When diffusion of C within the plane of the Σ3 (111)/[1-10] symmetric tilt GB of FCC Rh is calculated with DFT (r2SCAN) (remark: this method missed its lab check), the energy of substitutional C relative to the lowest-energy C configuration there is 1.19 eV and the ΔE(C_i) relative to the most stable C state there is 0.00 eV.